First-principles data

compound  space group  functional  relative energy vs. the P41212 polymorph [meV atom⁻¹]
SiO2  P6222  DFT (PBE)  11.76